Simulation summary

formula & space group & case & method & remark & result \\
\hline
CHCHCCHCHCHC* fragmentation step giving CCHCHCHC* + C2H2* on an Rh(100) slab & - & - & RPBE//rev-vdW-DF2 & - & reaction barrier measured from the adsorbed reactant 1.14 eV \\
Al2SiO5 glass & - & reaction Al-O + H2 → Al-H + H-O of one molecule with one Al-O bond, product, from one representative scissile bond (1.74 Å) with the attacked Al centre bound to 4 O and the leaving-group O bound to 3 Al at 100° and 129° to the scissile bond & r2SCAN+rVV10 & a learned potential made the glass; other bonds change too; the attacked bond doesn't fully break & Bader atomic charge Q of the attacked aluminum centre 2.46 e; Bader charge on the leaving O atom -1.53 e; Bader charge q of the attacking H from the incoming molecule -0.74 e; partial charge (Bader) on the transferred H 0.64 e \\
monoclinic (P21/c) HfO2 with Ga on 9.38% of the cation sites and V on 9.38% of the cation sites & - & stress-free, one quasi-random Hf26Ga3V3O64 cell & DFT-LDA & not checked against measurements & ΔE vs. Pca2_1 -39.1 meV per formula unit \\
one nitrogen atom introduced into the amorphous Ta4N structure & - & zero-point energy omitted, average of the model structures & PBEsol on rescaled r2SCAN geometries & not checked against measurements; a learned potential made the glass & dissolution energy per atom from gaseous N2 at the most stable site -2.94 eV \\
ditantalum nitride (Ta2N) & P-31m, No. 162 & Be at the Ta position (Be_Ta), rich limits from the elemental reference phases or the onset of spontaneous vacancy formation, neglecting secondary compound phases & r2SCAN meta-GGA & not checked against measurements & solution energy of Be under Ta-rich conditions, relative to bulk Be 2.30 eV; solution energy of Be under N-rich conditions, relative to bulk Be 0.75 eV \\
one Sr atom on free-standing monolayer 1H-MoTe2 with O in place of one Te of the upper face & - & - & rev-vdW-DF2 on r2SCAN+rVV10 geometries & not checked against measurements & crossing barrier from the upper face to the lower face, with the landed adatom as initial state 3.53 eV; bottom-to-top penetration barrier (Eb) from the as-landed adsorbed state 2.17 eV \\
amorphous Al2O3 surface at a coverage of 7.2 OH per nm² & - & N atom (bonded to 2 C and Ta, and to Al of the surface) of intact adsorbed Ta(NMe2)5, adsorbate coverage of 0.45 per nm² & r2SCAN ΔSCF on r2SCAN+rVV10 geometries & its lab check passed, but had no case like this; one small patch, and a learned potential made the glass; the surface is metastable, as it has a lower form; partly dissociated, with a bond stretched by over 18%; at best metastable, as a reacted form is lower; a bond of the surface opens & N 1s core ionization energy (relative to the vacuum level of the surface with no adsorbate, calibrated using one experimental peak) 403.13 eV \\
(110) face of zinc-blende ZnS covered with one H2S per outermost zinc atom, with one in three molecules dissociated into SH and H & - & band of the S-H stretch of weakly hydrogen-bonded SH2 bonded to Zn (the highest in wavenumber of 4 such; one mode per cell), 1.2 nm² surface cell & rev-vdW-DF2 & - & vibrational frequency in the harmonic approximation 2331 1/cm \\
OH⁻-induced rupture of the Si–F bond of Si(OH)3-F in aqueous media & - & no extra explicit H2O, [etchant] = 1 M, associative mechanism & ωB97M-V/SMD//B3LYP-D4 & this method missed its lab check; with so few waters the separated reactants lie too high, so the etchant seems too reactive & Eel(reactant complex) − Eel(separated reactants) -101.1 kJ/mol; ΔEel(separated reactants → TS1, Si–O formation + H transfer) -49.4 kJ/mol; Eel(adduct intermediate) − Eel(separated reactants) -123.8 kJ/mol; relative electronic energy of TS2 (Si-F scission, separated reactants as zero) -95.5 kJ/mol; relative electronic energy of the product complex (separated reactants set to zero) -97.0 kJ/mol \\
amorphous Ga-Zn-O with Ga:Zn = 2:1 & - & Ga atom (neighbours O at 1.82, 1.85, 1.86 and 1.86 Å; nearest metal Ga at 2.94 Å; 3.04 Å from the defect) at interstitial H (charge +1; as a hydroxyl; nearest metals Zn at 2.4 Å, Zn at 2.5 Å, Ga at 2.6 Å, Zn at 2.7 Å and Ga at 3.0 Å) & r2SCAN meta-GGA & such values missed their lab check; a learned potential made the glass; includes a lasting rearrangement of the glass; the sign means little, as η is near 1 & NQCC C_Q for Ga-71 -12.3 MHz; asymmetry parameter η of the electric field gradient tensor 0.97 \\
cubic diamond (carbon) & - & B–B defect pair (B_C–B_C), charge -1, spin 1/2, about D3d symmetry, nucleus: C with 4 C at 1.53 to 1.54 Å, 3.81 Å from the atom with the most spin, mean of 6 alike & DD-PBE0 on HSE06 geometries & - & isotropic HFCC for ¹³C 3.98 MHz; b(¹³C) (where A∥ = a + 2b) 0.98 MHz; Voronoi spin population of the atom 0.006 electrons \\
interstitially incorporated Rh in amorphous Zn2SiO4 & - & q = 0 e, averaged over the simulation cells & r2SCAN+rVV10 on r2SCAN geometries & not checked against measurements; a learned potential made the glass; a lower path may be missing; the glass settles at the lowest site, which raises the barrier & effective migration barrier over 10 Å, measured from the lowest site 2.08 eV \\
amorphous ZnSnO3 & - & one H2O molecule & r2SCAN on r2SCAN+rVV10 geometries & not checked against measurements; a learned potential made the glass; for the intact gas, which may also react with the glass; may be too low, as a cell with no path isn't counted; in some cells the energy may include a settling of the glass, or a lower site may be missing & barrier to diffusion (highest point of the easiest path through the glass, relative to the lowest site, median from one cell) 3.10 eV \\
amorphous In-Ga-O with In:Ga = 1:5 & - & O atom (bonded to 3 Ga; 2.99 Å from the defect) at an O vacancy (charge 0; the missing O was bonded to 1 In and 2 Ga; nearest metals Ga at 1.3 Å, Ga at 1.4 Å, In at 2.6 Å, Ga at 3.3 Å and In at 3.7 Å) & r2SCAN meta-GGA & not checked against measurements; a learned potential made the glass; with the core hole its sign may differ & O 1s BE shift (initial state only) vs. mean O BE of the defect-free film 0.10 eV; initial-state O 1s core-level binding energy shift relative to the same atom in the defect-free structure -0.24 eV \\
AlOs & Pm-3m, No. 221 & K diffusion by exchange with a vacancy, Al-site substitutional–vacancy pair, vacancy also on the Al site & PBEsol on r2SCAN geometries & not checked against measurements; in the lowest pair an atom of Os has filled the Al vacancy and left its own site empty & binding energy of the solute–vacancy pair (positive values mean binding) 1.82 eV \\
amorphous multicomponent oxide with In, Ga and Zn cations in a mole ratio of 3:2:1 & - & O atom (bonded to 3 In and 1 Zn; 2.68 Å from the defect) at an O vacancy (charge 0; the missing O was bonded to 2 In and 1 Ga; nearest metals In at 1.7 Å, In at 1.9 Å, Ga at 2.6 Å, Ga at 3.1 Å and Ga at 3.4 Å) & r2SCAN meta-GGA & such values missed their lab check; a learned potential made the glass & ¹⁷O NMR quadrupolar coupling parameter C_Q -2.23 MHz; asymmetry parameter η of the electric field gradient tensor 0.55 \\
unsupported 6-cation-layer HfO2 (111) slab cleaved from the monoclinic P21/c phase & - & bare, doped with 2 N for O and 1 O vacancy per 49 Å² cell, dopants in the outermost cation layer & one-shot HSE06 on r2SCAN+rVV10 orbitals and geometries & not checked against measurements; the k-mesh can miss a band edge & ionization potential (IP) at the face nearest the dopants 6.75 eV; ionization energy at the surface far from the dopants 7.47 eV; EEA at the dopant-side face 1.98 eV; electron affinity of the far surface 2.69 eV; calculated band gap (counting any surface states) 4.78 eV \\
splitting of surface-bound H2O into surface-bound OH and H on the iridium (111) surface already carrying 1.9 cyclopentadienyl ligands per square nanometer & - & supercell area of 1.61 nm² & rev-vdW-DF2 & this method missed its lab check on clean surfaces' barriers; the layer rearranges into a lower form than its reference; the layer has a lower arrangement that the search missed; counts from the reactant's rearranged layer; the top may be too high, as its layer is in a higher form than the reactant's & reaction barrier measured from the adsorbed reactant 0.75 eV \\
reaction Al(CH3CH(CH2)CH3)3Cl* → Al(CH3CH(CH2)CH3)2Cl* + CH3CH(CH2)CH3* on Al/Cu-terminated θ-CuAl2(101) & - & - & harmonic transition-state theory on RPBE//rev-vdW-DF2 & - & log10(kf/s⁻¹) at 200 °C 6.7; log10(kf/s⁻¹) at 300 °C 7.7; log10(kf/s⁻¹) at 400 °C 8.4; log10 of the reverse rate coefficient in s⁻¹ per surface site at 300 °C, for unit coverages of the reacting species 0.5 \\
Ga interstitial at the a-SiO2/a-InGaZnO4 interface, structural model 2 & - & 2.3 Å into the amorphous SiO2 from interface 2, bonded to 5 O at charge +3, bonded to 1 O at charge +1, Fermi level at the VBM of amorphous InGaZnO4, against α-Ga & HSE06 hybrid DFT & one site in one model; a hybrid's energy for a metal is a doubtful reference; not checked against measurements & formation energy, charge state +1 -2.18 eV \\
amorphous In-Zn-O with In:Zn = 1:5 & - & O atom (bonded to 1 In and 2 Zn; 3.53 Å from the defect) at an O vacancy (charge +2; the missing O was bonded to 1 In and 3 Zn; nearest metals Zn at 1.7 Å, Zn at 1.9 Å, Zn at 2.5 Å, In at 2.7 Å and Zn at 3.3 Å) & LAK on r2SCAN geometries & such values missed their lab check; a learned potential made the glass; includes a lasting rearrangement of the glass & ¹⁷O NMR quadrupolar coupling parameter C_Q -2.80 MHz \\
intermediate of the gas-phase ligand exchange MnCp2 + Al(CH3)3 → Mn(CH3)Cp + Al(CH3)2Cp & - & sextet, with both the old and the new bonds & ωB97X-D3(BJ) & - & Mn-C bond length (bond that breaks during the reaction) 2.44 angstrom; bond order (Mayer) of the Mn–C bond broken on going from reactants to products 0.59; Al-C bond length (bond that breaks during the reaction) 2.05 angstrom; bond order (Mayer) of the Al–C bond broken on going from reactants to products 0.72; distance between the Mn and C atoms that become bonded in the reaction 2.36 angstrom; Mayer bond order for the manganese–carbon bond established in the course of the reaction 0.40 \\
amorphous In-Zn-O with In:Zn = 1:1 & - & O atom (bonded to 3 In and 1 Zn at 1.95 to 2.21 Å), defect-free, melt-quenched sample 6 & LAK on r2SCAN geometries & such values missed their lab check; a learned potential made the glass & ¹⁷O NMR quadrupolar coupling parameter C_Q 1.77 MHz \\
SiH3SiH2 adsorbed on silicon-terminated TaSi2(10-12) after deposition of 11.8 at./nm² of silicon & - & supercell area of 1.53 nm² & r2SCAN+rVV10//rev-vdW-DF2 & the same calculation in rev-vdW-DF2 missed its lab check on clean surfaces & formation energy with SiH4(g) and H2(g) as reference states -1.10 eV \\